Simulation summary

We ran TASK on r²SCAN geometries on InP (space group F-43m) doped with Cd to 1.2×10²¹ cm⁻³ (6.25% substitution of In) (without spin-orbit coupling, r2SCAN+rVV10 cell size and shape kept as before doping, periodically spaced neutral dopants) (remark: the same calculation in HSE06 missed its lab check) and found that its calculated bandgap shift of the undoped host with the same number of holes and a uniform compensating background is 0.029 eV, its shift of the absorption edge to higher energy in the dopant-free host with the same number of holes in jellium is 0.529 eV, its m*_h,opt of the undoped host at matched carrier density with jellium compensation is 0.526 m₀ and its unscreened plasma frequency ħω_p (undoped host, same hole density, compensating jellium) is 1.79 eV.
When ZnO (P63mc) with H on 2.78% of the O sites (1.2×10²¹ cm⁻³) (periodic array of neutral dopants, at the undoped r2SCAN lattice, site symmetry 3m, no spin-orbit coupling) is calculated with TASK on r²SCAN geometries (remark: the same calculation in HSE06 missed its lab check; another form is close in energy, and other methods may prefer it), the calculated ΔE_g (undoped host, same electron density, jellium background) is -0.068 eV, the absorption-edge upshift ΔE (undoped host + jellium, same electron concentration n) is 1.225 eV, the m*_opt (undoped host + jellium, same electron concentration) is 0.458 m₀ and the bare plasma frequency ω_p of the dopant-free host with equally many electrons in jellium is 1.88 eV.
We ran TASK on r²SCAN geometries on B-substituted SiGe (F-43m, 0.926% B occupancy on the Si site, 2.2×10²⁰ cm⁻³) (neutral dopants arranged periodically in an ordered alloy, fixed undoped r2SCAN cell, without spin-orbit interaction) (remark: the same calculation in HSE06 missed its lab check) and found that its calculated bandgap shift of the undoped host with the same number of holes and a uniform compensating background is 0.005 eV, its m*_h,opt of the undoped host at matched carrier density with jellium compensation is 0.264 m₀ and its unscreened plasma frequency ħω_p (undoped host, same hole density, compensating jellium) is 1.06 eV.
When Al-doped 3C-SiC (F-43m) with 3.7% of the Si sites substituted (1.8×10²¹ cm⁻³) (neutral dopants in a periodic supercell, undoped r2SCAN lattice parameters, without SOC) is calculated with r2SCAN (remark: the same calculation in HSE06 missed its lab check), the calculated bandgap shift of the undoped host with the same number of holes and a uniform compensating background is 0.046 eV, the m*_h,opt of the undoped host at matched carrier density with jellium compensation is 0.719 m₀ and the unscreened plasma frequency ħω_p (undoped host, same hole density, compensating jellium) is 1.85 eV.
We ran LAK on r²SCAN geometries on SiGe (F-43m) with Sb on 6.25% of the Si sites (1.5×10²¹ cm⁻³) (ordered alloy, periodic array of neutral dopants, at the undoped r2SCAN lattice, no spin-orbit coupling) (remark: the same calculation in HSE06 missed its lab check) and found that its calculated ΔE_g (undoped host, same electron density, jellium background) is -0.008 eV.
When InGaZnO4 (R3m) with Hf on 4% of the Ga sites (4.9×10²⁰ cm⁻³) (crystal with Ga and Zn in separate layers, periodic array of neutral dopants, at the undoped r2SCAN lattice, no spin-orbit coupling) is calculated with LAK on r²SCAN geometries (remark: the same calculation in HSE06 missed its lab check), the calculated ΔE_g (undoped host, same electron density, jellium background) is 0.006 eV, the absorption-edge upshift ΔE (undoped host + jellium, same electron concentration n) is 0.773 eV, the m*_opt (undoped host + jellium, same electron concentration) is 0.359 m₀ and the bare plasma frequency ω_p of the dopant-free host with equally many electrons in jellium is 1.37 eV.
When Si (Fd-3m) with Bi on 0.463% of the Si sites (2.3×10²⁰ cm⁻³) (periodic array of neutral dopants, at the undoped r2SCAN lattice, no spin-orbit coupling) is calculated with LAK on r²SCAN geometries (remark: the same calculation in HSE06 missed its lab check), the calculated ΔE_g (undoped host, same electron density, jellium background) is -0.001 eV, the m*_opt (undoped host + jellium, same electron concentration) is 0.317 m₀ and the bare plasma frequency ω_p of the dopant-free host with equally many electrons in jellium is 0.999 eV.
We ran LAK on r²SCAN geometries on Si3Ge (P-4m2) doped with gallium to 3.8×10²⁰ cm⁻³ (1.04% of the silicon sites) (ordered alloy, periodic array of neutral dopants, site beside 2 Si and 2 Ge, at the undoped r2SCAN lattice, site symmetry mm2, no spin-orbit coupling) (remark: the same calculation in HSE06 missed its lab check; another form is close in energy, and other methods may prefer it) and found that its calculated bandgap shift of the undoped host with the same number of holes and a uniform compensating background is 0.007 eV, its m*_h,opt of the undoped host at matched carrier density with jellium compensation is 0.340 m₀ and its unscreened plasma frequency ħω_p (undoped host, same hole density, compensating jellium) is 1.24 eV.
We ran r²SCAN on r²SCAN+rVV10 geometries on 2H-MoS2 (P63/mmc) with Nb on 4.17% of the Mo sites (7.7×10²⁰ cm⁻³) (bulk layered crystal, periodic array of neutral dopants, at the undoped r2SCAN+rVV10 lattice, no spin-orbit coupling) (remark: the same calculation in HSE06 missed its lab check) and found that its calculated bandgap shift of the undoped host with the same number of holes and a uniform compensating background is 0.009 eV, its m*_h,opt of the undoped host at matched carrier density with jellium compensation is 0.861 m₀ and its unscreened plasma frequency ħω_p (undoped host, same hole density, compensating jellium) is 1.11 eV.
When Sb-substituted SiGe (F-43m, 3.12% Sb occupancy on the Si site, 7.3×10²⁰ cm⁻³) (neutral dopants arranged periodically in an ordered alloy, fixed undoped r2SCAN cell, without spin-orbit interaction) is calculated with LAK on r²SCAN geometries (remark: the same calculation in HSE06 missed its lab check), the calculated ΔE_g (undoped host, same electron density, jellium background) is -0.003 eV, the m*_opt (undoped host + jellium, same electron concentration) is 0.376 m₀ and the bare plasma frequency ω_p of the dopant-free host with equally many electrons in jellium is 1.64 eV.
We ran TASK on r²SCAN geometries on Be-substituted InP (F-43m, 3.12% Be occupancy on the In site, 6.1×10²⁰ cm⁻³) (without spin-orbit coupling, r2SCAN+rVV10 cell size and shape kept as before doping, periodically spaced neutral dopants) (remark: the same calculation in HSE06 missed its lab check) and found that its calculated bandgap shift of the undoped host with the same number of holes and a uniform compensating background is 0.015 eV, its shift of the absorption edge to higher energy in the dopant-free host with the same number of holes in jellium is 0.343 eV, its m*_h,opt of the undoped host at matched carrier density with jellium compensation is 0.500 m₀ and its unscreened plasma frequency ħω_p (undoped host, same hole density, compensating jellium) is 1.30 eV.
When SiGe (space group F-43m) doped with P to 1.5×10²¹ cm⁻³ (6.25% substitution of Ge) (neutral dopants arranged periodically in an ordered alloy, fixed undoped r2SCAN cell, without spin-orbit interaction) is calculated with TASK on r²SCAN geometries (remark: the same calculation in HSE06 missed its lab check), the calculated ΔE_g (undoped host, same electron density, jellium background) is -0.048 eV.